{"compound": "a-In–Ga–Zn–O with cation ratio In:Ga:Zn = 1:3:2", "system": "O atom (bonded to 1 In, 1 Ga and 1 Zn; 2.87 Å from the defect) at interstitial H (charge -1; as a hydroxyl; nearest metals Ga at 2.4 Å, Zn at 2.6 Å, In at 2.9 Å, Zn at 3.0 Å and Zn at 3.0 Å)", "method": "LAK on r²SCAN geometries", "remark": "such values missed their lab check; a learned potential made the glass; metals trap two of the electrons, and in HSE06 such forms are almost never as stable as charge +1; includes a lasting rearrangement of the glass", "quadrupole coupling C_Q of ¹⁷O [MHz]": 2.40}
{"compound": "CO⁺ + FeCl(CO)3 + 2e⁻ fragmentation channel of gas-phase FeCl(CO)4 under electron impact", "method": "PBE0-D3(BJ)//ωB97X-D3(BJ)", "remark": "not checked against measurements; a ground state's spin is unsure", "thermochemical threshold energy at 0 K [eV]": 15.02}
{"compound": "Si0.5Ge0.5(100)-2×1 surface with one chlorine atom bonded to each end of every dimer", "system": "reaction Cl* + Si2H6 → H* + SiH2(SiH3)Cl, 1.22 nm² cell, gas at 10 Pa", "method": "transition-state theory on r²SCAN+rVV10", "remark": "this method missed its lab check on sticking probabilities; a lower path may exist; a lower, reacted state exists; one random arrangement of the alloy", "Arrhenius activation energy of the reaction from the adsorbed state (250 °C) [eV]": 1.40, "log10 of the prefactor of the reaction from the adsorbed state in s⁻¹ (250 °C)": 11.1, "log10 of the rate constant of the reaction from the adsorbed state in s⁻¹ (250 °C)": -2.4, "log10 of the reverse rate constant in s⁻¹ (250 °C)": -0.6, "log10 of the reaction probability per collision (250 °C)": -15.9}
{"compound": "NH2/NH-terminated β-Si3N4(0001) (6.0 NH2/nm², 6.0 NH/nm²)", "system": "etch step (*N)2(*NH)SiF + H2O(g) → (*N)2SiF(OH)···*NH2 (H2O adding across the Si-N back bond (to *NH); biaxially strained by +2%), 1.56 nm² cell", "method": "transition-state theory on RPBE//r²SCAN+rVV10", "remark": "r2SCAN+rVV10 missed its lab check on barriers", "log10 of the rate of crossing the barrier in s⁻¹ (from the gas at 1 Torr, per free site, 25 °C)": -29.2, "log10 of the rate of crossing the barrier in s⁻¹ (from the gas at 1 Torr, per free site, 250 °C)": -16.0, "log10 of the rate of crossing the barrier in s⁻¹ (from the gas at 1 Torr, per free site, 600 °C)": -8.9, "log10 of the rate constant of crossing the barrier in s⁻¹ (from the adsorbed state, 25 °C)": -21.3}
{"compound": "AlIr", "space_group": "Pm-3m", "system": "randomly distributed O interstitials, 2.8 per 100 lattice sites, atoms at rest, averaged over directions", "method": "r²SCAN + Kubo-Greenwood on PBEsol geometries", "remark": "not checked against measurements; over 15% unsure, as the sampled cells differ; spin-orbit coupling, which is left out, would probably raise it", "residual resistivity [μΩ cm]": 99.0, "residual resistivity per defect concentration [μΩ cm per % of sites]": 35}
{"compound": "polar o-phase (Pca21) Hf0.5Zr0.5O2 (100) film with 6 layers of metal ions and vacuum on both sides", "system": "polar axis c, Hf and Zr in alternate planes, with 1 × (O replaced by NH) on each face per 26 Å² cell", "method": "r²SCAN+rVV10", "remark": "the same calculation in HSE06 missed its lab check; sensitive to the arrangement of H; the k-mesh can miss a band edge", "ionisation energy (from the bulk band edge, polarization's positive face) [eV]": 6.72, "ionisation energy (from the bulk band edge, polarization's negative face) [eV]": 6.93}
{"compound": "the reaction MoOCl3* → MoCl3* + O* on Mo/N-terminated β-Mo2N(001)", "method": "rev-vdW-DF2", "remark": "it probably has a faster way to split", "Mo-O distance in the transition state (breaking bond) [Å]": 3.64, "magnitude of the transition state's imaginary frequency (rigid slab) [cm-1]": 106, "net Bader charge on the adsorbate in the transition state [e]": -1.73, "zero-point correction to the forward barrier [eV]": -0.04}
{"compound": "an isolated pair of neutral N and Y atoms", "system": "lowest electronic state found", "method": "scalar-relativistic r²SCAN", "highest occupied orbital energy (0.15 Å apart) [eV]": -4.52, "highest occupied orbital energy (0.2 Å apart) [eV]": -4.49, "highest occupied orbital energy (0.25 Å apart) [eV]": -4.65, "highest occupied orbital energy (0.3 Å apart) [eV]": -4.76, "highest occupied orbital energy (0.35 Å apart) [eV]": -4.31, "highest occupied orbital energy (0.4 Å apart) [eV]": -4.20}
{"compound": "borophosphosilicate glass (BPSG) with 3 B and 2 P atoms per 14 Si atoms (Si28B6P4O75 cell)", "system": "one NO molecule, at one cell's bottleneck, in a ring of 4 Si, 1 B, 2 P and 7 O atoms, centred 1.88 Å from the nearest atom of the undisturbed glass, closest contact N to O 2.33 Å", "method": "r²SCAN on r²SCAN+rVV10 geometries", "remark": "not checked against measurements; the glass is a bond-switching model; the search can miss sites where the gas takes an electron or reacts", "barrier to permeation (highest point of the easiest path through the glass, relative to the free gas) [eV]": 1.21, "barrier to diffusion (highest point of the easiest path through the glass, relative to the lowest site) [eV]": 1.36}
{"compound": "gaseous Cu(OAc)2", "system": "name: bis(acetato)copper", "method": "ωB97M-V without VV10//ωB97X-D3(BJ)", "remark": "not checked against measurements", "mean static electronic polarizability [Å³]": 12.8}
{"compound": "CuAu-type In0.5Ga0.5As", "system": "complex of an interstitial H atom and a Si atom occupying a Ga lattice site, In and Ga in alternate (001) planes (the real alloy is mostly random), charge 0, atom: Si with 1 H at 1.52 Å and 4 As at 2.38 to 2.95 Å, part of the defect", "method": "r2SCAN", "Bader charge of Si (ground state) [e]": 1.52}
{"compound": "wurtzite gallium(III) nitride", "space_group": "P6_3mc", "system": "complex of a vacant Ga site and an O atom occupying a N lattice site, charge -2, atom: Ga with 1 O at 1.90 Å and 3 N at 1.92 to 1.95 Å, 1.9 Å from the defect", "method": "HSE06 ΔSCF on r²SCAN geometries", "remark": "such values missed their lab check, which had only other elements", "core-level Ga 2p binding-energy shift (relative to the perfect crystal) [eV]": -0.35}
{"compound": "alpha-cristobalite SiO2 (101) surface, single silanol coverage 4.9 /nm²", "system": "reaction O-Mo(NMe2)3* → O-Mo(NMe2)(NMeCH2)* + HNMe2 (hydrogen transfer between ligands; following O-H* + Mo(NMe2)4 → O-Mo(NMe2)3* + HNMe2; the grafted Mo is bonded to one O of the surface), 1.63 nm² cell", "method": "r²SCAN+rVV10", "remark": "not checked against measurements; a spin crossing wasn't calculated", "activation barrier [eV]": 1.50, "reverse barrier (from the adsorbed products) [eV]": 0.95, "overall barrier (largest rise from any state to a later one, desorption included) [eV]": 1.50}
{"compound": "amorphous In-Ga-Zn oxide (In:Ga:Zn = 4:1:1)", "system": "In atom (bonded to 6 O; 2.73 Å from the defect) at interstitial H (charge +1; as a hydroxyl; nearest metals Zn at 2.4 Å, In at 2.5 Å, In at 2.6 Å, In at 2.7 Å and In at 2.7 Å)", "method": "LAK on r²SCAN geometries", "remark": "such values missed their lab check, which had only other elements; a learned potential made the glass", "quadrupole coupling C_Q of ¹¹⁵In [MHz]": 127}
{"compound": "the gas-phase dissociative electron attachment e⁻ + HfCl3(NH3) → HfCl3⁻ + NH3", "method": "PBE0-D3(BJ)//ωB97X-D3(BJ)", "remark": "not checked against measurements", "thermochemical threshold energy at 0 K [eV]": -0.18}
{"compound": "hydroxylated anatase TiO2(001) (4.7 terminal OH nm⁻²) after exchange of 3.1 OH nm⁻² for Br", "system": "1.28 nm² cell", "method": "rev-vdW-DF2//r²SCAN+rVV10", "shift of the vacuum level from the unmodified surface (against the potential deep in the slab) [eV]": 0.53}
{"compound": "c-silicon", "system": "complex of an interstitial O atom and an interstitial N atom, charge -1, atom: Si with 1 O at 1.64 Å, 1 N at 1.72 Å and 2 Si at 2.33 Å, 1.6 Å from the defect", "method": "HSE06 ΔSCF on r²SCAN geometries", "remark": "such values missed their lab check; one k-point can split like atoms by about 0.3 eV; the frozen core may make Si's shifts 10 to 20% too large", "core-level Si 2p binding-energy shift (relative to the perfect crystal) [eV]": 0.90}
{"compound": "Al substituting for Ru in amorphous Ru70Ta30", "system": "mean over sites", "method": "RPBE on r²SCAN geometries", "remark": "the same calculation in r2SCAN missed its lab check; a learned potential made the glass; sites were chosen for an easy hop of the host's atom", "activation energy of the vacancy hop relative to Ru's own (barrier difference less binding) [eV]": -0.36}
{"compound": "silicon carbide (SiC)", "space_group": "P6_3mc", "system": "Si-site V impurity at the basal 90° Shockley partial dislocation with C core, 4H polytype, Burgers vector 1/3⟨1-100⟩, line along ⟨11-20⟩, glide plane (0001), core structure: glide set, with the double-period reconstruction, one defect per 12.3 Å of line", "method": "HSE06 on r²SCAN geometries", "remark": "the same calculation in r2SCAN missed its lab check in Si", "binding energy to the dislocation (positive if they attract, charge 0) [eV]": 0.88, "binding energy to the dislocation (positive if they attract, charge +1) [eV]": 0.56, "binding energy to the dislocation (positive if they attract, charge -1) [eV]": 0.98}
{"compound": "second transition state in the aqueous cleavage of the Si-N bond of Si(OSiH3)(NH2)2-NHSiH3 (a cluster model of silicon oxynitride) by H3PO4", "system": "3 further explicit waters, etchant at 1 mol/L, associative path; at this point: H transfer", "method": "ωB97M-V/SMD//B3LYP-D4", "Si-N Wiberg bond order (bond to the leaving group)": 0.78, "intrinsic atomic orbital charge on the central Si [e]": 1.77, "intrinsic atomic orbital charge on the leaving N [e]": -1.16}
{"compound": "dissociation of adsorbed Al(CH3)Cl into adsorbed Al(CH3) and Cl on the Al/Rh-terminated RhAl(110) surface", "method": "RPBE//rev-vdW-DF2", "activation barrier from the adsorbed reactant [eV]": 0.14}
{"compound": "the reaction Ir(C2H4)2Cp(g) + 49/2 H2O2(g) → Ir(s) + 9 CO2(g) + 31 H2O(g)", "method": "r²SCAN+rVV10//rev-vdW-DF2", "remark": "this method missed its lab check, putting depositions too far uphill", "electronic reaction energy [eV]": -79.96, "reaction free energy with each gas at 1 bar (200 °C) [eV]": -89.69, "reaction free energy with each gas at 1 bar (300 °C) [eV]": -91.63, "reaction free energy with each gas at 1 bar (400 °C) [eV]": -93.51}
{"compound": "tetragonal (P42/nmc) ZrO2 with Ga on 12.5% of the cation sites and Nb on 12.5% of the cation sites", "system": "stress-free, one quasi-random Zr24Ga4Nb4O64 cell", "method": "LDA", "remark": "the same calculation in r2SCAN+rVV10 missed its lab check; the tetragonal cell is distorted, and is tetragonal only on average", "energy relative to the monoclinic phase [meV per formula unit]": 15.0}
{"compound": "gaseous fluoromethane (CH3F)", "system": "F atom (bonded to C), isolated molecule", "method": "HSE06 ΔSCF on r²SCAN+rVV10 geometries", "core-level F 1s binding energy (from the vacuum level, calibrated to one measured line) [eV]": 692.82, "core-level F 1s binding-energy shift (relative to F bonded to H in gaseous HF) [eV]": -1.49}